We ran DFT-HSE06 on Zn_{Ga}-Li_{i} in β-Ga2O3 (charge +1, spin 1/2, on the Ga site with 4 O at a mean 1.84 Å, about C1 symmetry, nucleus: Ga with 6 O at 1.92 to 2.08 Å, 2.01 Å from the atom with the most spin) (remark: the isotropic part lacks core polarization) and found that its isotropic ⁶⁹Ga hyperfine coupling a is -49.5 MHz and its axial ⁶⁹Ga hyperfine coupling b (A∥ = a + 2b) is -0.19 MHz.
We ran r2SCAN on HSE06 geometries on B_{Ga}-Zn_{Ga} in wurtzite GaN (charge 0, spin 1/2, about C1 symmetry, nucleus: Ga with 4 N at 1.92 to 1.94 Å, 1.94 Å from the atom with the most spin) (remark: the isotropic part lacks core polarization; in a test radical the isotropic part was over 25% off the all-electron value) and found that its isotropic ⁶⁹Ga hyperfine coupling a is -99.0 MHz and its axial ⁶⁹Ga hyperfine coupling b (A∥ = a + 2b) is 3.03 MHz.
We ran r2SCAN on HSE06 geometries on Si_{Ga}-v_{As} in zinc blende GaAs in F-43m, cubic (charge +1, spin 1/2, about Cs symmetry, nucleus: Ga with 3 As at 2.49 to 2.59 Å, 3.73 Å from the atom with the most spin, mean of 2 alike) (remark: this charge is never the stable one; the isotropic part lacks core polarization; in a test radical the isotropic part was over 25% off the all-electron value) and found that its isotropic ⁶⁹Ga hyperfine coupling a is 268 MHz and its axial ⁶⁹Ga hyperfine coupling b (A∥ = a + 2b) is 9.53 MHz.